When Cu3Co in Pmmm is calculated with HSE06, the near-Fermi-level density of states (DOS, window half-width ≈ 0.2 eV) is 0.242 states/eV per atom, the spin polarization around the Fermi energy is -7.16 % and the largest atomic spin magnetic moment is 2.001 μB.
We ran PBEsol+U+SOC on NaCa3Zn2 in P4mm (using the SrCa3Zn2 cell parameters) and found that its near-Fermi-level density of states (DOS, window half-width ≈ 0.2 eV) is 0.759 states/eV per atom.
We ran AM05 on In3GaP2Sb2 in R3m (+3.6% biaxial strain in the (0001) plane) and found that its near-Fermi-level density of states (DOS, window half-width ≈ 0.2 eV) is 0.047 states/eV per atom.
We ran r²SCAN on WCo2Ni in P4/mmm (using the TiCo2Ni cell parameters) and found that its near-Fermi-level density of states (DOS, window half-width ≈ 0.2 eV) is 1.123 states/eV per atom, its mean carrier speed at the Fermi energy is 2.087 10⁵ m/s, its spin polarization around the Fermi energy is 28.77 % and its largest atomic spin magnetic moment is 0.582 μB.
When Ba2ScZrO6 in Fm-3m is calculated with PBEsol+SOC, the near-Fermi-level density of states (DOS, window half-width ≈ 0.2 eV) is 0.717 states/eV per atom.
We ran r²SCAN+rVV10 on tetragonal SrCuO2 (applied [110]–[001] shear of +6.75%) and found that its near-Fermi-level density of states (DOS, window half-width ≈ 0.2 eV) is 0.173 states/eV per atom and its mean carrier speed at the Fermi energy is 6.949 10⁵ m/s.
When NiAuIn in Imma is calculated with LDA, the near-Fermi-level density of states (DOS, window half-width ≈ 0.2 eV) is 0.437 states/eV per atom.
When V2TaMoSi4 in Pmm2 is calculated with TPSS, the near-Fermi-level density of states (DOS, window half-width ≈ 0.2 eV) is 0.603 states/eV per atom.
We ran LDA on InPbTe in R-3m and found that its near-Fermi-level density of states (DOS, window half-width ≈ 0.2 eV) is 0.197 states/eV per atom.
When Ag3In in I4/mmm is calculated with r²SCAN, the near-Fermi-level density of states (DOS, window half-width ≈ 0.2 eV) is 0.278 states/eV per atom, the mean carrier speed at the Fermi energy is 13.44 10⁵ m/s, the Drude plasma energy ħω_p averaged over directions is 8.732 eV, the intraband plasma frequency ωp (E ∥ ab) is 8.698 eV, the intraband plasma energy for polarisation parallel to the c axis is 8.799 eV and the ⟨ρλ⟩ (orientational average) is 9.025 10⁻¹⁶ Ω m².
When hafnium digermanide in Cmcm (biaxial ε∥ = +1.5%, (001) plane) is calculated with OFR2, the near-Fermi-level density of states (DOS, window half-width ≈ 0.2 eV) is 0.295 states/eV per atom, the E(ε) − E(0) is 5.856 meV atom⁻¹ and the average in-plane stress (tensile positive) is 2.978 GPa.
We ran LDA on RuRhAl in Cmcm and found that its near-Fermi-level density of states (DOS, window half-width ≈ 0.2 eV) is 1.031 states/eV per atom.
When Mg2Sc2Cu in I4/mmm is calculated with OFR2, the near-Fermi-level density of states (DOS, window half-width ≈ 0.2 eV) is 0.706 states/eV per atom.
We ran MS-PBEl on TiIrRhAl6 in P4mm and found that its near-Fermi-level density of states (DOS, window half-width ≈ 0.2 eV) is 0.545 states/eV per atom.
We ran WC on LiAu2Si in Fm-3m and found that its near-Fermi-level density of states (DOS, window half-width ≈ 0.2 eV) is 0.267 states/eV per atom, its mean carrier speed at the Fermi energy is 9.406 10⁵ m/s, its G_VRH is 34.87 GPa, its polycrystalline Young's modulus (Hill) is 95.06 GPa, its elastic modulus C11 is 136.2 GPa and its elastic modulus C12 is 105.3 GPa.
When Zr2VSi2Ge in Cmmm is calculated with GGA-PBEsol, the near-Fermi-level density of states (DOS, window half-width ≈ 0.2 eV) is 0.755 states/eV per atom, the spin polarization around the Fermi energy is 12.72 % and the largest atomic spin magnetic moment is 0.536 μB.